Computed values

Within r²SCAN+rVV10, I2InLi (space group R-3m) is found to have a mass density of 4.67 g/cm^3 and a cohesive energy per atom of 2.67 eV/atom.
Within r²SCAN, of the electrons alone, at long wavelengths, Sr2ScSbO6 (space group P21/c) is found to have an optical refractive index of 1.974 and a birefringence δ of 0.009.
wurtzite ClCu was studied in HSE, where its calculated band-gap energy equals 2.46 eV. Experiment gives ClCu (F-43m) a band gap of 3.4 eV (direct).
Ge2Li3MgPd2 (space group R3m) was studied in r²SCAN, where its magnetic moment equals 0.00 μ_B/atom.
Within r²SCAN, Zr6PbBi (space group Pm-3) is found to have a mass density of 8.69 g/cm^3, a cohesive energy per atom of 5.16 eV/atom and a density of states at the Fermi level of 1.213 per eV per atom.
Within r²SCAN, of the electrons alone, at long wavelengths, K2O4U (space group I4/mmm) is found to have an optical refractive index of 1.887 and a birefringence δ of 0.246.
KO3Sn2Tl (space group Cm) was studied in r²SCAN, where its average volume per atom equals 21.9 Å^3/atom.
AlLaPbS4 (space group P21) was studied in HSE, where its calculated band-gap energy equals 3.44 eV.
tetragonal scheelite BiO4V was studied in the Bethe-Salpeter equation (on r²SCAN's bands), where its Bethe-Salpeter binding energy E_b of the first singlet exciton equals 0.315 eV, its E(first bright exciton) − E(S_1) equals 0.000 meV, its total oscillator strength per unit volume of the lowest-energy bright exciton equals 4.30 per nm³ and its singlet–triplet energy gap ΔE_ST equals 54.6 meV.
NaO2H (space group P21) was studied in HSE, where its magnetic moment equals 0.00 μ_B/atom.
RhBO3 (space group R-3c) was studied in G₀W₀@r²SCAN, where its minimum over k of E_c(k) − E_v(k) in r2SCAN-based G0W0 equals 2.81 eV and its G₀W₀/r²SCAN gap difference E_g(direct) − E_g(fundamental) equals 0.04 eV.
LiCaLaN2 (space group P3m1) was studied in GGA-PBEsol, where its average volume per atom equals 15.5 Å^3/atom.
P2Se6Sr2 (space group P21/c) was studied in HSE, where its calculated direct gap E_g^dir equals 3.20 eV.
Br6Li2Mn (space group P-31m) was studied in r²SCAN+U, where its ΔH_f equals -1.02 eV/atom.
Within r²SCAN+rVV10, averaged at 300 K, GaTeBr (space group Pnnm) is found to have an average hole effective mass of 0.80 m0.
Ga3GeMo (space group R-3m) was studied in r²SCAN, where its average volume per atom equals 19.6 Å^3/atom.
CrLiTe2 (space group P-3m1) was studied in r²SCAN+rVV10, where its mass density equals 5.65 g/cm^3, its signed distance to the hull of all other phases (positive above) equals -20 meV per atom and its cohesive energy per atom equals 3.34 eV/atom.
Al2S4Se (space group I4/m) was studied in r²SCAN+rVV10, where its ΔH_f equals -0.81 eV/atom.
Within r²SCAN+rVV10, Cl3Sc2 (space group C2/m) is found to have an average volume per atom of 22.2 Å^3/atom.
Within r²SCAN, Er4Al2O9 (space group P21/c) is found to have an average volume per atom of 13.1 Å^3/atom.
Within r²SCAN, of the electrons alone, zinc-blende AsGa (space group F-43m) is found to have an optical refractive index of 3.410 and a birefringence δ of 0.000. When it is measured, the refractive index is 3.65 (at 700 nm, 300 K).
Within r²SCAN+rVV10, YGaI (space group P-3m1) is found to have a mass density of 5.53 g/cm^3, a signed distance to the hull of all other phases (positive above) of -72 meV per atom, a cohesive energy per atom of 4.17 eV/atom and a density of states at the Fermi level of 0.21 per eV per atom.
Within Boltzmann equation in r²SCAN, CaH2 (space group Fm-3m) (temperature: 300) is found to have a lattice thermal conductivity (κ_xx + κ_yy + κ_zz)/3 at 300 K in r2SCAN of 22.2 W/m-K, a lattice contribution to the thermal conductivity along the least conducting axis at 300 K, calculated by solving the BTE with the r²SCAN functional of 22.16 W/m-K, a κ_ph anisotropy ratio (max/min, 300 K, r2SCAN-BTE) of 1.00, an average phonon broadening relative to mode frequency at 300 K from the BTE with the r2SCAN functional of 2.7 % and a fraction of the phonon thermal conductivity carried by interband tunneling at 300 K (r2SCAN BTE) of 1 %.
AuBaCaLi (space group Pmmn) was studied in GGA-PBE, where its ΔH_f equals -0.42 eV/atom.
Within r²SCAN+rVV10, from the optical spectrum, IrPd5Te4 (space group C2) is found to have a ħω_p (Drude) of 2.96 eV.
F12P2Se3Tl2 (space group P-1) was studied in r²SCAN+rVV10, where its calculated direct gap E_g^dir equals 1.97 eV.
FeH6Zn2 (space group Fm-3m) was studied in r²SCAN, where its mass density equals 5.35 g/cm^3, its signed distance to the hull of all other phases (positive above) equals 120 meV per atom and its cohesive energy per atom equals 2.29 eV/atom.
Be2Br2I4Zn (space group Ibam) (start: HSE06) was studied in G₀W₀@HSE06 with spin-orbit coupling, where its calculated band-gap energy equals 5.60 eV.
IrRaSb (space group P213) was studied in GGA-PBEsol, where its mass density equals 10.14 g/cm^3 and its density of states at the Fermi level equals 0.25 per eV per atom.
Within rev-vdW-DF2, TlIF (space group C2/m) is found to have a magnetic moment of 0.00 μ_B/atom.
AgAuSe4W (space group I222) was studied in r²SCAN+rVV10, where its ΔH_f equals -0.19 eV/atom.
Within r²SCAN, Li2O4SiZn (space group I-42m) is found to have a ΔH_f of -2.48 eV/atom.